DFT results

According to r2SCAN+U, InPtFeO5 (P21, #4) has a crystal density of 8.21 g/cc and an E_compound − E_competing phases of 72 meV/atom. At the r2SCAN meta-GGA level, NbMn3Os2 (C2/m) shows a crystal density of 12.08 g/cc, an E_compound − E_competing phases of 149 meV/atom, a cohesive energy (E_coh) of 5.41 eV atom⁻¹ and a density of states at the Fermi energy of 0.67 per eV per atom.